| Formula | Space group | System | Method | Remark | Impurity–vacancy binding energy (positive if attractive) [eV] |
|---|---|---|---|---|---|
| dinickel silicide | Pnma, no. 62 | vacancy-assisted Mn migration, Ni-substitutional, in a pair with V_Ni, axes chosen so that c > a > b | PBEsol on r2SCAN geometries | not checked against measurements | 0.19 |
| NbN | P-6m2 | Au migration by the vacancy mechanism, on Nb's site, paired with a vacancy of Nb | DFT-r2SCAN | not checked against measurements | 0.41 |
| tantalum diboride | P6/mmm, no. 191 | vacancy-assisted Sn migration, substitutional on the Ta site, paired with V_Ta | PBEsol on r2SCAN geometries | not checked against measurements | 0.32 |
| rhodium aluminide | Pm$\bar{3}$m, no. 221 | vacancy-assisted Nb migration, substitutional on the Rh site, paired with V_Rh | RPBE on r2SCAN geometries | not checked against measurements | 0.08 |
| Ru-Ti compound RuTi | Pm$\bar{3}$m, no. 221 | vacancy-assisted Os migration, substitutional on the Ti site, paired with V_Ti | RPBE on r2SCAN geometries | not checked against measurements; may not be converged with the cell's size | 0.23 |
| zirconium disilicide | Cmcm, no. 63 | vacancy-assisted K migration, on Si's site, paired with a Si vacancy, axes c < a < b | PBEsol on r2SCAN geometries | not checked against measurements | 1.06 |
| hafnium monocarbide | Fm$\bar{3}$m, no. 225 | vacancy-assisted Sn migration, substitutional on the Hf site, paired with V_Hf | optB86b-vdW on r2SCAN geometries | not checked against measurements; a lower resting form isn't counted | 1.51 |
| Mo2C | Pbcn | Mn migration by the vacancy mechanism, on Mo's site, paired with a vacancy of Mo, axes a < c < b | DFT-r2SCAN | not checked against measurements | 0.16 |